compound, case, method, remark, result
the reaction Ti(NH3)I4* → TiI4* + NH3* on N/Ti-terminated TiN(100), -, harmonic transition-state theory on optB88-vdW//rev-vdW-DF2, "the same calculation in rev-vdW-DF2 missed its lab check on barriers; no saddle, and the path may rise further", log₁₀ of the forward rate constant kf (s⁻¹) at 200 °C -4.5; log₁₀ of the forward rate constant kf (s⁻¹) at 300 °C -1.1; log₁₀ of the forward rate constant kf (s⁻¹) at 400 °C 1.3
reaction Ru(tmm)(CO)3* → Ru(tmm)(CO)2* + CO* on Ru(0001) precovered with 7.5 H per nm², "1.59 nm² cell, tmm: trimethylenemethane", harmonic transition-state theory on rev-vdW-DF2, "this method missed its lab check on clean surfaces' barriers; an adsorbed state may be short-lived; no saddle, as the path falls straight to the products; may be too fast, as any rise to the separated fragments isn't counted", log₁₀ of the forward rate constant kf (s⁻¹) at 200 °C 12.2; log₁₀ of the forward rate constant kf (s⁻¹) at 300 °C 12.3; log₁₀ of the forward rate constant kf (s⁻¹) at 400 °C 12.4
splitting of CHNC(CH3)NC* into CH3C(N)NC* + CH* on the mixed aluminum/cobalt-terminated CoAl(110) surface, -, harmonic transition-state theory on r2SCAN+rVV10//rev-vdW-DF2, the same calculation in rev-vdW-DF2 missed its lab check on barriers; the slab's lower magnetic state isn't used, log₁₀ of the forward rate constant kf (s⁻¹) at 200 °C 2.3; log₁₀ of the forward rate constant kf (s⁻¹) at 300 °C 4.1; log₁₀ of the forward rate constant kf (s⁻¹) at 400 °C 5.4
the reaction SiHCH2CHCH2* → CH2CHCH2* + SiH* on Si-terminated PtSi(011) (axes b < a < c), -, harmonic transition-state theory on RPBE//rev-vdW-DF2, the saddle has no imaginary mode on a rigid slab, log₁₀ of the forward rate constant kf (s⁻¹) at 200 °C 8.8; log₁₀ of the forward rate constant kf (s⁻¹) at 300 °C 9.8; log₁₀ of the forward rate constant kf (s⁻¹) at 400 °C 10.5; base-10 logarithm of the per-site reverse rate constant in s⁻¹ at 300 °C and unit coverages 11.8
surface reaction cyclo[CH(O)CHCHCHCHCH](a) → CHCHCHCHCHCHO(a) on the Rh(111) facet, -, harmonic transition-state theory on r2SCAN+rVV10//rev-vdW-DF2, the same calculation in rev-vdW-DF2 missed its lab check on barriers; the slab's lower magnetic state isn't used, log₁₀ of the forward rate constant kf (s⁻¹) at 200 °C 4.2; log₁₀ of the forward rate constant kf (s⁻¹) at 300 °C 5.9; log₁₀ of the forward rate constant kf (s⁻¹) at 400 °C 7.0; decadic logarithm of the backward rate coefficient in s⁻¹ at 300 °C 3.2
dissociation of adsorbed cyclo[CH(O)CH2CH2CHCHCH] into cyclo[CCHCH(O)CH2CH2CH]* and H* on W(110), -, harmonic transition-state theory on rev-vdW-DF2, this method missed its lab check on barriers, log₁₀ of the forward rate constant kf (s⁻¹) at 200 °C 10.0; log₁₀ of the forward rate constant kf (s⁻¹) at 300 °C 10.6; log₁₀ of the forward rate constant kf (s⁻¹) at 400 °C 11.0; base-10 logarithm of the per-site reverse rate constant in s⁻¹ at 300 °C and unit coverages 4.4
*CH2CH(C)O + *O → *CHCH(C)O + *OH on Mo(111), -, harmonic transition-state theory on RPBE//rev-vdW-DF2, -, log10 of the forward rate constant in site⁻¹ s⁻¹ at 200 °C and unit coverages -0.7; log10 of the forward rate constant in site⁻¹ s⁻¹ at 300 °C and unit coverages 1.7; log10 of the forward rate constant in site⁻¹ s⁻¹ at 400 °C and unit coverages 3.4; base-10 logarithm of the per-site reverse rate constant in s⁻¹ at 300 °C and unit coverages 1.6
H loss from adsorbed CHOH to give COH* and H* on β-Mo2N(001) with Mo/N termination, -, harmonic transition-state theory on r2SCAN+rVV10//rev-vdW-DF2, "the same calculation in rev-vdW-DF2 missed its lab check on barriers; the program warned about an electronic state; only an estimate, as no saddle converged", log₁₀ of the forward rate constant kf (s⁻¹) at 200 °C 10.2; log₁₀ of the forward rate constant kf (s⁻¹) at 300 °C 10.7; log₁₀ of the forward rate constant kf (s⁻¹) at 400 °C 11.1
elementary step CH3CH2C* + * → CH3CHC* + H* on RuAl(100) with Al termination, -, harmonic transition-state theory on optB88-vdW//rev-vdW-DF2, the same calculation in rev-vdW-DF2 missed its lab check on barriers, log₁₀ of the forward rate constant kf (s⁻¹) at 200 °C 8.2; log₁₀ of the forward rate constant kf (s⁻¹) at 300 °C 9.0; log₁₀ of the forward rate constant kf (s⁻¹) at 400 °C 9.6; base-10 logarithm of the per-site reverse rate constant in s⁻¹ at 300 °C and unit coverages 8.3
reaction Ir(MeCp)(chd)* → Ir(cyclo[C(CH2)CHCHCHCH])(chd)* + H* on Ir(111) precovered with 5.6 NH per nm², "1.61 nm² cell, chd: 1,3-cyclohexadiene", harmonic transition-state theory on r2SCAN+rVV10//rev-vdW-DF2, "the same calculation in rev-vdW-DF2 missed its lab check on clean surfaces' barriers; the layer has a lower arrangement that the search missed; the barrier may be too high, as the path starts above the reactants' lowest state; the search may have missed a lower arrangement of the layer; may be too fast, as any rise to the separated fragments isn't counted", "log₁₀ of the forward rate constant kf (s⁻¹) at 200 °C 2.0; log₁₀ of the forward rate constant kf (s⁻¹) at 300 °C 3.8; log₁₀ of the forward rate constant kf (s⁻¹) at 400 °C 5.2; common logarithm of the reaction probability per surface collision from the gas phase at 300 °C, layer blocking not included -3.9"
TiI4* + SiCl3* -> TiI3* + SiCl3I* on Si-terminated C54-TiSi2 (111), -, harmonic transition-state theory on RPBE//rev-vdW-DF2, "close to its periodic image, so may depend on the cell's size; only an estimate, as no saddle converged; further bonds break past the saddle", log10 of the forward rate constant in site⁻¹ s⁻¹ at 200 °C and unit coverages 0.6; log10 of the forward rate constant in site⁻¹ s⁻¹ at 300 °C and unit coverages 2.6; log10 of the forward rate constant in site⁻¹ s⁻¹ at 400 °C and unit coverages 4.0; base-10 logarithm of the per-site reverse rate constant in s⁻¹ at 300 °C and unit coverages 2.9
dissociation of SiHOCH(CH2N(CH3)2)(CH3)* into dmap* and SiH* on the Cu(111) surface, dmap: 1-dimethylamino-2-propoxide, harmonic transition-state theory on rev-vdW-DF2, this method missed its lab check on barriers, log₁₀ of the forward rate constant kf (s⁻¹) at 200 °C 0.3; log₁₀ of the forward rate constant kf (s⁻¹) at 300 °C 2.4; log₁₀ of the forward rate constant kf (s⁻¹) at 400 °C 3.9; base-10 logarithm of the per-site reverse rate constant in s⁻¹ at 300 °C and unit coverages 8.8
the reaction AlHI* → AlH* + I* on Al/Ni-terminated NiAl(110), -, harmonic transition-state theory on RPBE//rev-vdW-DF2, -, log₁₀ of the forward rate constant kf (s⁻¹) at 200 °C 8.4; log₁₀ of the forward rate constant kf (s⁻¹) at 300 °C 9.1; log₁₀ of the forward rate constant kf (s⁻¹) at 400 °C 9.6; base-10 logarithm of the per-site reverse rate constant in s⁻¹ at 300 °C and unit coverages 11.3
splitting of chemisorbed CH2CCHCCH2 into adsorbed CH2CCHCCH and a hydrogen adatom on Al-terminated θ-CuAl2(001), -, harmonic transition-state theory on r2SCAN+rVV10//rev-vdW-DF2, the same calculation in rev-vdW-DF2 missed its lab check on barriers, log₁₀ of the forward rate constant kf (s⁻¹) at 200 °C 2.0; log₁₀ of the forward rate constant kf (s⁻¹) at 300 °C 3.9; log₁₀ of the forward rate constant kf (s⁻¹) at 400 °C 5.3; base-10 logarithm of the per-site reverse rate constant in s⁻¹ at 300 °C and unit coverages 9.2
reaction SiI3CH3* → SiI2CH3* + I* on Si-terminated ZrSi2(021) (axes c < a < b), -, harmonic transition-state theory on RPBE//rev-vdW-DF2, "the reactant is unbound in this method, so this means little", log₁₀ of the forward rate constant kf (s⁻¹) at 200 °C 13.0; log₁₀ of the forward rate constant kf (s⁻¹) at 300 °C 13.0; log₁₀ of the forward rate constant kf (s⁻¹) at 400 °C 13.0
step TaCl5* + H* → TaCl4* + HCl* on Al3Ta(110) with Al termination, -, harmonic transition-state theory on optB88-vdW//rev-vdW-DF2, "the same calculation in rev-vdW-DF2 missed its lab check on barriers; only an estimate, as no saddle converged", log10 of the forward rate constant in site⁻¹ s⁻¹ at 200 °C and unit coverages 3.3; log10 of the forward rate constant in site⁻¹ s⁻¹ at 300 °C and unit coverages 4.8; log10 of the forward rate constant in site⁻¹ s⁻¹ at 400 °C and unit coverages 5.8
the reaction CH3C(CH3)O* → CH3CCH3* + O* on Al-terminated γ-TiAl(110), -, harmonic transition-state theory on optB88-vdW//rev-vdW-DF2, the same calculation in rev-vdW-DF2 missed its lab check on barriers, log₁₀ of the forward rate constant kf (s⁻¹) at 200 °C 11.9; log₁₀ of the forward rate constant kf (s⁻¹) at 300 °C 12.2; log₁₀ of the forward rate constant kf (s⁻¹) at 400 °C 12.4; log10 of the reaction probability per gas-surface collision at 300 °C 0.0
surface step SiHOH(ads) → SiOH(ads) + H(ads) on CsCl-structured RuSi(110) with mixed Ru/Si termination, -, harmonic transition-state theory on r2SCAN+rVV10//rev-vdW-DF2, the same calculation in rev-vdW-DF2 missed its lab check on barriers, log₁₀ of the forward rate constant kf (s⁻¹) at 200 °C 6.3; log₁₀ of the forward rate constant kf (s⁻¹) at 300 °C 7.5; log₁₀ of the forward rate constant kf (s⁻¹) at 400 °C 8.3; base-10 logarithm of the per-site reverse rate constant in s⁻¹ at 300 °C and unit coverages 6.8
elementary step SiHI* + * → SiI* + H* on Mo5Si3(110) with Si termination, -, harmonic transition-state theory on r2SCAN+rVV10//rev-vdW-DF2, the same calculation in rev-vdW-DF2 missed its lab check on barriers, log₁₀ of the forward rate constant kf (s⁻¹) at 200 °C 8.3; log₁₀ of the forward rate constant kf (s⁻¹) at 300 °C 9.1; log₁₀ of the forward rate constant kf (s⁻¹) at 400 °C 9.6; base-10 logarithm of the per-site reverse rate constant in s⁻¹ at 300 °C and unit coverages 6.4
surface decomposition of SiI2* to SiI* + I* on the Si termination of tetragonal-phase MoSi2(112), -, harmonic transition-state theory on rev-vdW-DF2, this method missed its lab check on barriers; a pose with a barely broken bond is lower, log₁₀ of the forward rate constant kf (s⁻¹) at 200 °C 11.8; log₁₀ of the forward rate constant kf (s⁻¹) at 300 °C 11.9; log₁₀ of the forward rate constant kf (s⁻¹) at 400 °C 11.9
elementary step SiBr2Cl2* + * → SiBrCl2* + Br* on TaSi2(10-12) with Si termination, -, harmonic transition-state theory on RPBE//rev-vdW-DF2, "the reactant is unbound in this method, so this means little", log₁₀ of the forward rate constant kf (s⁻¹) at 200 °C 6.2; log₁₀ of the forward rate constant kf (s⁻¹) at 300 °C 7.3; log₁₀ of the forward rate constant kf (s⁻¹) at 400 °C 8.1
the reaction cyclo[C(CH2CH3)(SiH3)CHCHCHCH]* → cyclo[C(CH2CH3)(SiH2)CHCHCHCH]* + H* on Si-terminated NiSi2(111), -, harmonic transition-state theory on RPBE//rev-vdW-DF2, "the reactant is unbound in this method, so this means little", log₁₀ of the forward rate constant kf (s⁻¹) at 200 °C 7.0; log₁₀ of the forward rate constant kf (s⁻¹) at 300 °C 8.3; log₁₀ of the forward rate constant kf (s⁻¹) at 400 °C 9.2
splitting of SiI3CH2CHCH2* into CH2CHCH2* + SiI3* on the mixed nickel/silicon-terminated NiSi(111) surface, -, harmonic transition-state theory on optB88-vdW//rev-vdW-DF2, the same calculation in rev-vdW-DF2 missed its lab check on barriers, log₁₀ of the forward rate constant kf (s⁻¹) at 200 °C 1.1; log₁₀ of the forward rate constant kf (s⁻¹) at 300 °C 3.4; log₁₀ of the forward rate constant kf (s⁻¹) at 400 °C 5.1; base-10 logarithm of the per-site reverse rate constant in s⁻¹ at 300 °C and unit coverages -8.6; log10 of the reaction probability per gas-surface collision at 300 °C -0.1
CHOH* decomposition to CH* + OH* on an Si-terminated MnP-type RhSi(011) slab with axes labelled so that b < a < c, -, harmonic transition-state theory on RPBE//rev-vdW-DF2, -, log₁₀ of the forward rate constant kf (s⁻¹) at 200 °C 6.6; log₁₀ of the forward rate constant kf (s⁻¹) at 300 °C 7.6; log₁₀ of the forward rate constant kf (s⁻¹) at 400 °C 8.4; base-10 logarithm of the per-site reverse rate constant in s⁻¹ at 300 °C and unit coverages -0.5